Simulation summary

Compound; Space group; Case; Theory; Remark; Result; expt.
ordered In0.5Ga0.5Sb (010); Cm, No. 8; 11.4 Å thin film; PET-OMat-S (machine-learned potential); -; surface formation energy 0.2 J/m²; -
ordered In0.75Al0.25P0.75Sb0.25; Pmm2, No. 25; -; SCAN; -; conduction-band effective mass 0.08 m0; -
Y4AsPS3; P-6m2, No. 187; -; DFT (LDA); -; "elastic stiffness coefficient c44 30.79 GPa; Γ-point frequency of the computational cell's topmost phonon branch 376.4 cm-1; energy of mixing ΔE_mix (reference states: Y4P2S3 and Y4As2S3, both in space group P-6m2) 5.084 meV/atom; Poisson's ratio (Voigt–Reuss–Hill average) 0.305; longitudinal wave speed cL in a polycrystal 5.245 km/s; aggregate shear-wave velocity VS 2.780 km/s"; -
In2AlPAs2; Cm, No. 8; neutral phosphorus antisite on the arsenic site (PAs) (next to 2 Al and 2 In), 36-atom supercell, referenced to the pure elements; DFT-PBE; -; ΔEf -0.1 eV; -
HfPdSi; Pnma; (010) surface, 7.7 Å film; r2SCAN+rVV10; -; work function 4.5 eV; -
NiAl3 (11-20); R-3m, No. 166; 8.6 Å thin film; DFT-PBEsol; -; work function 4.0 eV; -
W4SSe7; Cm; -; rev-vdW-DF2; -; conduction-band effective mass 0.52 m0; -
tetragonal NaBH4; P4_2/nmc, No. 137; -; DFT (LDA); -; "computed largest gap near EF 5.923 eV; computed occupied-unoccupied gap 5.923 eV"; -
wurtzite-derived MgGeN2 (010); -; 13.3 Å thin film; DFT-PBE; -; "average nearest-neighbor distance 1.902 Å; distance between the top and bottom atomic planes of the slab 11.96 Å; minimum interatomic distance 1.758 Å"; -
MnNbO4; I-4m2, No. 119; -; PET-OMat-S (machine-learned potential); doubtful: it relaxed to a cell whose proportions differ from the given one's by over 8%; "GH 46.35 GPa; Young's modulus (Voigt–Reuss–Hill average) 126.3 GPa; elastic stiffness coefficient c11 311.0 GPa; elastic stiffness coefficient c12 114.0 GPa; elastic stiffness coefficient c13 106.5 GPa; elastic stiffness coefficient c33 169.1 GPa"; -
t-ZrO2 (100); -; 7.2 Å thin film; DFT-PBE; -; E_vac − E_CBM 2.5 eV; ZrO2 (phase not stated): electron affinity 2.5 eV
TiNiSi4; R-3m; (11-20) surface, 3.7 Å film; RPBE; -; DOS within ~0.2 eV of EF 0.504 states/eV per atom; -
B5N2P2As; Cm, No. 8; -; DFT-PBE; -; "a-axis lattice constant 15.56 Å; lattice parameter b 3.012 Å; c-axis lattice parameter 4.267 Å"; -
Al6SbP2As3 (10-10); P31m, No. 157; 18.1 Å thin film; DFT-PBEsol; -; "average nearest-neighbor distance 2.407 Å; distance between the top and bottom atomic planes of the slab 16.59 Å; minimum interatomic distance 2.296 Å"; -
Li3TlTe3; Pm-3m, No. 221; neutral thallium monovacancy (VTl), 28-atom supercell, referenced to the pure elements; PET-OMAD-S (machine-learned potential); -; ΔEf 1.4 eV; -
Ta2CP; P4/mmm, No. 123; -; DFT (r2SCAN); doubtful: it includes the strain energy of another functional's geometry; energy of mixing ΔE_mix (reference states: TaC and TaP, both in space group Fm-3m) 341.6 meV/atom; -
β-Si3N4 (0001); P6_3/m, No. 176; 7.3 Å thin film; DFT-PBE; doubtful: it includes the strain energy of another functional's geometry; surface formation energy 2.7 J/m²; Si3N4 (phase not stated): mean surface energy 1.8 J/m² (powder, clean, not oxidised)
PdPtCo2O4; P2/m, No. 10; -; DFT-PBE; -; mean atomic volume 11 Å3/atom; -
MoFe2B4; Immm; (001) surface, 18.8 Å film; DFT-PBEsol; -; work function 4.7 eV; -
Hf3SSe5; Cm, No. 8; -; r2SCAN+D3(BJ); -; "a-axis lattice constant 13.93 Å; lattice parameter b 3.733 Å; c-axis lattice parameter 8.933 Å; density ρ 7.161 g/cm³; average nearest-neighbor distance 2.620 Å; angle β between the conventional lattice vectors a and c 106.1 degrees"; -
Ti2CN (10-10); R-3m, No. 166; 3.5 Å thin film; DFT-PBE; -; DOS within ~0.2 eV of EF 0.370 states/eV per atom; -
BiSbTe3; P2/m, No. 10; sheet, 1L nanosheet; PBE+D3(BJ); -; E_vac − E_CBM 4.2 eV; -
AuInSe2 (11-20); R3m, No. 160; 4.3 Å thin film; PET-OMAD-S (machine-learned potential); -; surface formation energy 0.1 J/m²; -
C15 CaAl2; Fd-3m, No. 227; neutral aluminum monovacancy (VAl), Ca-rich environment, 24 atoms per supercell; DFT (r2SCAN); -; ΔEf 0.9 eV; -
Sn2PtS2Se4; Cm; sheet, 1 layer; PBE+D3(BJ); -; enthalpy of formation -0.3 eV/atom; -
CdZn5O6; P3m1, No. 156; chlorine-for-oxygen substitution (ClO) (site 4 of 6), substitution level 1/18; DFT (LDA); doubtful: it includes the strain energy of another functional's geometry; substitution energy 2.0 eV; -
LiSbO2; P4mm, No. 99; -; rev-vdW-DF2; -; mean atomic volume 15 Å3/atom; -
hcp Co; P6_3/mmc, No. 194; substitutional zinc (ZnCo), substitution level 1/36; DFT-PBEsol; -; "a-axis lattice constant 2.458 Å; c-axis lattice parameter 3.972 Å; average of the 12 shortest interatomic distances from the doping site 2.482 Å; ΔV/V (per-atom volumes) 0.522 %"; -
Nb2S5 (010); Pmmn, No. 59; 22.6 Å thin film; DFT (r2SCAN); doubtful: it includes the strain energy of another functional's geometry; surface formation energy 0.4 J/m²; -
ordered Ga0.6Al0.4As; R3m, No. 160; neutral aluminum monovacancy (VAl) (site 2 of 2), supercell of 40 atoms; DFT-PBE; -; "computed largest gap near EF 0.330 eV; computed occupied-unoccupied gap 0.000 eV"; Ga0.6Al0.4As (alloy, F-43m): band gap 1.92 eV (film, 296 K, band-edge photoluminescence peak energy, composition by AES)
ordered W0.5Mo0.5Al5; P312, No. 149; neutral aluminum monovacancy (VAl) (site 4 of 5), 36-atom supercell, referenced to the pure elements; PET-MAD-S 1.6 (machine-learned potential); -; ΔEf 1.6 eV; -
WGeSi; I4mm; -; PET-OMAD-S (machine-learned potential); -; compression modulus 200 GPa; -